DFT results

PBEsol gives polar orthorhombic (Pca21) ZrO₂ with Y on 12.5% of the cation sites and compensating vacancies on 3.12% of the O sites (εxx = εyy = +2% referred to the polar phase's (111) plane, this phase's own lowest-energy orientation, one SQS realization, Zr₂₈Y₄O₆₂) (remark: not checked against measurements; the polar phase is strongly distorted; a more distorted form of the stress-free polar phase is lower; the best-oriented polar phase is strongly distorted) a relative energy (polar Pca2_1 film = 0) of 0.0 meV per formula unit.
r²SCAN+rVV10 gives polar orthorhombic (Pca21) Hf₀.₅Zr₀.₅O₂ with Sc on 12.5% of the cation sites and compensating vacancies on 3.12% of the O sites (εxx = εyy = +2% referred to the polar phase's (111) plane, this phase's own lowest-energy orientation, one SQS realization, Hf₁₄Zr₁₄Sc₄O₆₂) (remark: not checked against measurements; the polar phase is strongly distorted; the best-oriented polar phase is strongly distorted) a relative energy (polar Pca2_1 film = 0) of 0.0 meV per formula unit.